An ordered monolayer of the phosphonic acid C6H2F5O3P (R-PO(OH)2 → RPO3H* + H*, R = pentafluorophenyl, H* on a surface anion) on bare monoclinic HfO2(001) (3.79 molecules per nm², 2 per cell) was studied in BEEF-vdW on rev-vdW-DF2 geometries (remark: not checked against measurements; the surface may rebuild to a lower form; protons moved, so the layer isn't quite the equation's product; includes a rearrangement of the surface), where its energy of reaction per attached molecule starting from the unfunctionalised substrate and the gas (negative if downhill) equals -2.54 eV.

The band of the bend of CH bonded to two C and Mg (the 4th highest in wavenumber of 4 such; 3 modes per cell) at the reacting site after the step O-SiMe3* + MgCp2 → O-Mg(C5H5)* + Si(C5H5)Me3 (earlier: SiMe3(NMe2) binds at O-H and loses NMe2 as HNMe2) on (101) surface of α-cristobalite SiO2 with 4.9 Q³ silanols/nm² (supercell cross-section 1.6 nm²) was studied in r2SCAN+rVV10 (remark: such values missed their lab check in r2SCAN+rVV10; the product may have lower forms), where its intensity-weighted mean harmonic frequency equals 787 cm-1 and its vibrational wavenumber in the harmonic approximation with hydrogen exchanged for deuterium equals 612 cm-1.